crystal	system	method	remark	result
amorphous indium zinc oxide with an atomic In:Zn ratio of 1:3	O atom (neighbours Zn at 1.94 Å (which has 4 O), Zn at 1.96 Å (3 O), Zn at 2.16 Å (5 O), In at 2.27 Å (6 O); 2.52 Å from the defect) at an O vacancy (charge +2; the missing O was bonded to 1 In and 3 Zn; nearest metals Zn at 2.1 Å, In at 2.2 Å, Zn at 2.3 Å, Zn at 2.4 Å and In at 3.4 Å), smeared by 1 eV, energy axis anchored to the peak position measured for ZnO	r2SCAN with half a core hole	not checked against measurements; a learned potential made the glass; includes a lasting rearrangement of the glass	peak absorption cross section at the oxygen K edge (1st peak out of 5) 1.19 Mb; O K-edge absorption cross section at the 2nd of 5 peaks 0.97 Mb; O K-edge XANES intensity at the top of peak 3 of 5 (as a cross section) 0.94 Mb; absolute height of the 4th of 5 oxygen K-edge XAS peaks 0.46 Mb; absolute height of the 5th of 5 oxygen K-edge XAS peaks 0.50 Mb
amorphous oxide with a metal composition of In:Ga:Zn = 5:1:3	O atom (neighbours Zn at 1.86 Å (which has 4 O), In at 2.12 Å (5 O), In at 2.20 Å (6 O), Zn at 2.28 Å (5 O)), melt-quench model no. 1, without defects, 1 eV smearing, energy calibration from the experimental ZnO peak position	r2SCAN with a full core hole	not checked against measurements; a learned potential made the glass	peak absorption cross section at the oxygen K edge (1st peak out of 4) 1.11 Mb; O K-edge absorption cross section at the 2nd of 4 peaks 0.74 Mb; O K-edge XANES intensity at the top of peak 3 of 4 (as a cross section) 0.53 Mb; absolute height of the 4th of 4 oxygen K-edge XAS peaks 0.38 Mb
amorphous In-Ga-Zn oxide (In:Ga:Zn = 4:1:1)	O atom (neighbours Ga at 1.85 Å (which has 4 O), In at 2.16 Å (6 O), In at 2.16 Å (5 O); 2.09 Å from the defect) at an O vacancy (charge +2; the missing O was bonded to 2 In and 1 Ga; nearest metals In at 2.1 Å, In at 2.2 Å, Ga at 2.2 Å, In at 3.2 Å and In at 3.9 Å), 1 eV broadening, energy scale calibrated to ZnO's measured peak	LAK with a full core hole on r2SCAN geometries	not checked against measurements; a learned potential made the glass	peak absorption cross section at the oxygen K edge (1st peak out of 5) 1.39 Mb; O K-edge absorption cross section at the 2nd of 5 peaks 0.62 Mb; O K-edge XANES intensity at the top of peak 3 of 5 (as a cross section) 0.63 Mb; absolute height of the 4th of 5 oxygen K-edge XAS peaks 0.35 Mb; absolute height of the 5th of 5 oxygen K-edge XAS peaks 0.35 Mb
a-InGaZnO$_4$ (cooling rate 3 K/ps)	O atom (neighbours Zn at 1.98 Å (which has 4 O), In at 2.03 Å (4 O), In at 2.13 Å (6 O); 2.42 Å from the defect) at an O vacancy (charge +2; the missing O was bonded to 1 In, 1 Ga and 2 Zn; nearest metals Zn at 2.1 Å, Zn at 2.3 Å, In at 2.5 Å, Zn at 3.0 Å and Ga at 3.1 Å), smeared by 1 eV, energy axis anchored to the peak position measured for ZnO	r2SCAN with a full core hole	not checked against measurements; a learned potential made the glass; includes a lasting rearrangement of the glass	peak absorption cross section at the oxygen K edge (1st peak out of 2) 1.02 Mb; O K-edge absorption cross section at the 2nd of 2 peaks 0.53 Mb
amorphous oxide with a metal composition of In:Ga:Zn = 4:2:3	O atom (neighbours Zn at 2.02 Å (which has 4 O), Zn at 2.05 Å (4 O), Zn at 2.11 Å (4 O), In at 2.13 Å (5 O); 2.62 Å from the defect) at an O vacancy (charge 0; the missing O was bonded to 2 In, 1 Ga and 1 Zn; nearest metals In at 1.7 Å, Zn at 1.9 Å, In at 2.5 Å, Ga at 2.6 Å and Zn at 3.5 Å), smeared by 1 eV, energy axis anchored to the peak position measured for ZnO	r2SCAN with a full core hole	not checked against measurements; a learned potential made the glass; it may ionize in a larger cell	peak absorption cross section at the oxygen K edge (1st peak out of 3) 1.08 Mb; O K-edge absorption cross section at the 2nd of 3 peaks 0.73 Mb; O K-edge XANES intensity at the top of peak 3 of 3 (as a cross section) 0.44 Mb
amorphous oxide with a metal composition of In:Ga:Zn = 3:1:1	O atom (of a hydroxyl; neighbours In at 2.20 Å (which has 5 O), In at 2.21 Å (6 O), In at 2.38 Å (6 O); H at 1.009 Å; 1.01 Å from the defect) at interstitial H (charge +1; as a hydroxyl; nearest metals In at 2.6 Å, In at 2.6 Å, In at 2.8 Å, In at 2.9 Å and In at 3.1 Å), smeared by 1 eV, energy axis anchored to the peak position measured for ZnO	r2SCAN with a full core hole	not checked against measurements; a learned potential made the glass	peak absorption cross section at the oxygen K edge (1st peak out of 2) 0.88 Mb; O K-edge absorption cross section at the 2nd of 2 peaks 1.66 Mb
amorphous In-Ga-Zn oxide (In:Ga:Zn = 5:1:6)	O atom (neighbours Zn at 1.97 Å (which has 4 O), Zn at 2.02 Å (4 O), In at 2.11 Å (5 O), Zn at 2.12 Å (5 O)), defect-free, quenched sample 1, 1 eV broadening, energy scale calibrated to ZnO's measured peak	r2SCAN with a full core hole	not checked against measurements; a learned potential made the glass	peak absorption cross section at the oxygen K edge (1st peak out of 3) 1.01 Mb; O K-edge absorption cross section at the 2nd of 3 peaks 0.85 Mb; O K-edge XANES intensity at the top of peak 3 of 3 (as a cross section) 0.61 Mb
amorphous In2O3	O atom (neighbours In at 2.13 Å (which has 5 O), In at 2.15 Å (6 O), In at 2.23 Å (6 O), In at 2.35 Å (6 O)), defect-free, quenched sample 1, 1 eV broadening, energy scale calibrated to ZnO's measured peak	r2SCAN with half a core hole	not checked against measurements; a learned potential made the glass	peak absorption cross section at the oxygen K edge (1st peak out of 2) 1.04 Mb; O K-edge absorption cross section at the 2nd of 2 peaks 1.04 Mb
amorphous Ga2O3	mean spectrum of 8 random O atoms, defect-free, quenched sample 2, 1 eV broadening, energy scale calibrated to ZnO's measured peak	r2SCAN with a full core hole	not checked against measurements; a learned potential made the glass	peak absorption cross section at the oxygen K edge (1st peak out of 2) 1.23 Mb; O K-edge absorption cross section at the 2nd of 2 peaks 0.83 Mb
amorphous In-Ga-Zn oxide (In:Ga:Zn = 3:1:2)	O atom (neighbours Ga at 1.87 Å (which has 4 O), Zn at 1.96 Å (4 O), Zn at 2.04 Å (4 O), In at 2.17 Å (5 O)), defect-free, quenched sample 1, 1 eV broadening, energy scale calibrated to ZnO's measured peak	r2SCAN with a full core hole	not checked against measurements; a learned potential made the glass	peak absorption cross section at the oxygen K edge (1st peak out of 2) 0.97 Mb; O K-edge absorption cross section at the 2nd of 2 peaks 1.01 Mb
amorphous oxide with a metal composition of In:Ga:Zn = 1:1:4	O atom (neighbours In at 2.15 Å (which has 6 O), In at 2.19 Å (6 O), In at 2.36 Å (6 O), Zn at 2.39 Å (5 O)), melt-quench model no. 4, without defects, 1 eV smearing, energy calibration from the experimental ZnO peak position	LAK with a full core hole on r2SCAN geometries	not checked against measurements; a learned potential made the glass	O K-edge XANES peak cross-section (only peak) 1.30 Mb
amorphous indium gallium oxide with an atomic In:Ga ratio of 1:1	O atom (neighbours Ga at 1.95 Å (which has 5 O), In at 2.08 Å (5 O), In at 2.27 Å (6 O), In at 2.39 Å (6 O)), melt-quench model no. 2, without defects, 1 eV smearing, energy calibration from the experimental ZnO peak position	r2SCAN with half a core hole	not checked against measurements; a learned potential made the glass	peak absorption cross section at the oxygen K edge (1st peak out of 3) 0.94 Mb; O K-edge absorption cross section at the 2nd of 3 peaks 1.04 Mb; O K-edge XANES intensity at the top of peak 3 of 3 (as a cross section) 0.77 Mb
amorphous In-Zn oxide (In:Zn = 1:1)	O atom (neighbours Zn at 2.02 Å (which has 3 O), Zn at 2.03 Å (5 O), In at 2.06 Å (5 O), In at 2.15 Å (5 O); 2.67 Å from the defect) at an O vacancy (charge 0; the missing O was bonded to 3 In and 1 Zn; nearest metals Zn at 1.8 Å, In at 2.0 Å, In at 2.5 Å, In at 2.7 Å and Zn at 2.8 Å), 1 eV broadening, energy scale calibrated to ZnO's measured peak	r2SCAN with half a core hole	not checked against measurements; a learned potential made the glass	peak absorption cross section at the oxygen K edge (1st peak out of 5) 0.78 Mb; O K-edge absorption cross section at the 2nd of 5 peaks 0.88 Mb; O K-edge XANES intensity at the top of peak 3 of 5 (as a cross section) 1.08 Mb; absolute height of the 4th of 5 oxygen K-edge XAS peaks 0.51 Mb; absolute height of the 5th of 5 oxygen K-edge XAS peaks 0.42 Mb
amorphous oxide with a metal composition of In:Ga:Zn = 2:1:1	O atom (neighbours Zn at 1.98 Å (which has 4 O), In at 2.06 Å (5 O), In at 2.09 Å (6 O)), melt-quench model no. 2, without defects, 1 eV smearing, energy calibration from the experimental ZnO peak position	r2SCAN with half a core hole	not checked against measurements; a learned potential made the glass	peak absorption cross section at the oxygen K edge (1st peak out of 4) 0.91 Mb; O K-edge absorption cross section at the 2nd of 4 peaks 0.96 Mb; O K-edge XANES intensity at the top of peak 3 of 4 (as a cross section) 0.94 Mb; absolute height of the 4th of 4 oxygen K-edge XAS peaks 0.46 Mb
amorphous oxide with a metal composition of In:Ga:Zn = 1:1:2	mean spectrum of 8 random O atoms, melt-quench model no. 2, without defects, 1 eV smearing, energy calibration from the experimental ZnO peak position	LAK with a full core hole on r2SCAN geometries	not checked against measurements; a learned potential made the glass	O K-edge XANES peak cross-section (only peak) 0.90 Mb
amorphous In-Ga-Zn oxide (In:Ga:Zn = 2:2:1)	O atom (neighbours In at 2.08 Å (which has 5 O), In at 2.13 Å (5 O), In at 2.13 Å (6 O)), defect-free, quenched sample 1, 1 eV broadening, energy scale calibrated to ZnO's measured peak	r2SCAN with a full core hole	not checked against measurements; a learned potential made the glass	peak absorption cross section at the oxygen K edge (1st peak out of 2) 1.00 Mb; O K-edge absorption cross section at the 2nd of 2 peaks 0.70 Mb